DFT results

[PBEsol] Rb₂KBr₃ in P-3m1: ΔEf = -1.85 eV per atom
[r2SCAN+D3(BJ)] Hf₃Se₄Te₂ in C2/m, -3% (100) biaxial strain: unit-cell edge length a = 15.15 angstrom, unit cell dimension b = 3.716 angstrom, unit-cell parameter c = 8.881 angstrom, ρ_calc = 7.653 g cm⁻³, ⟨dNN⟩ = 2.695 angstrom, minimum distance from Se to its nearest neighbors = 2.643 angstrom
[HISS] CsK3H4 in I4/mmm: computed minimum direct band gap = 3.954 eV
[SOGGA] MgMoRh₂ in Cmmm: V/N = 14.4 Å³ per atom
[PBEsol] ZrIrPtNi in Pmmm (remark: without LO-TO splitting): ω_max(Γ) = 216 cm-1
[r2SCAN] AgCuSb in F-43m, -4.5% (001) biaxial strain: V/N = 19.0 Å³ per atom
[PBEsol] Sr₂IrPtN₂ in Pmmm: V/N = 18.2 Å³ per atom
[r2SCAN] Sr4In6O12Te in I-43m: ΔEf = -2.01 eV per atom